Simulation summary

Formula  Symmetry  Theory  Remark  Formation energy referenced to the I41/a phases of ScNbO4 and ScTaO4 [meV per atom]
Sc2TaNbO8  I-4  r2SCAN  doubtful: it includes the strain energy of another functional's geometry  0.179